DFT results

DFT (PBEsol) gives the Co-Pb compound Co2Pb5 (R-3m, rhombohedral) (fixed Pt2Pb5 cell) a bulk modulus of 33 GPa.
r2SCAN meta-GGA gives the Au-Ag-Ga compound Au4AgGa (Cmmm, orthorhombic) (fixed Au4CuGa cell) a bulk modulus of 189 GPa.
PET-OMat-S+D3(BJ) (machine-learned potential) gives Cu2ZnZrS4 (copper zinc zirconium sulfide) (Pmn2_1, orthorhombic) a bulk modulus of 81 GPa.
MACE-MPA-0 (machine-learned potential) predicts that Ti2Rh4Ni2B (titanium rhodium nickel boride) (I4/mmm, tetragonal) has a bulk modulus of 229 GPa.
r2SCAN meta-GGA predicts that anti-Ruddlesden–Popper Ca4As2O (I4/mmm, tetragonal) has a bulk modulus of 62 GPa.
HSE06 hybrid DFT gives Al5PtPd2 (I4/mmm) a bulk modulus of 148 GPa.
MACE-MPA-0 (machine-learned potential) predicts that Hg2Cd3S3Se2 (Imm2) has a bulk modulus of 45 GPa.
PET-OMat-S (machine-learned potential) predicts that ZrNi7 (P-6m2) has a bulk modulus of 182 GPa.
r2SCAN meta-GGA predicts that the Pd-Al compound Pd3Al (Pm-3m, cubic) (fixed Pd3Sn cell) has a bulk modulus of 104 GPa.
EAM (force field) gives the Pd-Ni compound Pd6Ni (C2/m, monoclinic) a bulk modulus of 191 GPa.
MEAM (force field) gives the Mn-Fe-Co compound Mn3FeCo2 (P4/mmm, tetragonal) a bulk modulus of 170 GPa.
DFT (PBEsol) gives Cd2PCl (R3m) a bulk modulus of 33 GPa.
PET-OMat-S (machine-learned potential) predicts that Os4Au5 (I4/mmm) has a bulk modulus of 203 GPa.
DFT (PBEsol) predicts that CdRhTe (F-43m) has a bulk modulus of 109 GPa.
MACE-MPA-0 (machine-learned potential) gives LiSr2CuO4 (lithium strontium copper oxide) (P4/mmm, tetragonal) a bulk modulus of 97 GPa.
DFT (PBEsol) predicts that the Rh-Sn-Pb compound Rh2Sn3Pb (Fmm2, orthorhombic) has a bulk modulus of 118 GPa.
HSE12s predicts that Sr2Ti2O5 (P4/mmm) has a bulk modulus of 153 GPa.
DFT (PBEsol) gives CsFe2Bi2 (I4/mmm) a bulk modulus of 46 GPa.
SevenNet-0 (machine-learned potential) gives Mo2WN (molybdenum tungsten nitride) (P6_3/mmc, hexagonal) a bulk modulus of 270 GPa.
r2SCAN meta-GGA predicts that hcp Ru (P6_3/mmc, hexagonal) has a bulk modulus of 340 GPa. Experiment gives it a bulk modulus of 316 GPa.
PET-OMAD-S (machine-learned potential) gives W3GaC2 (P63/mmc) a bulk modulus of 239 GPa.
SevenNet-0 (machine-learned potential) gives the Ir-Co compound IrCo8 (I4/mmm, tetragonal) a bulk modulus of 202 GPa.
PET-MAD-S 1.6 (machine-learned potential) gives In2Al3As3Bi2 (Imm2) a bulk modulus of 54 GPa.
PET-OMat-S (machine-learned potential) predicts that CsRbSrH4 (Cmcm) (on the lattice of CsRbCaH4) has a bulk modulus of 24 GPa.